DFT results

Cs2P3 (Fmmm), (111) surface, ending in Cs over P, Cs and P, from the bulk band edges by HSE06 → ionization energy 2.7 eV
MgHg₂Te₃(100) slab (Cmc2₁, no. 36), top layer HgTe, then MgTe, from the bulk band edges by r2SCAN+rVV10 → ionization energy 5.4 eV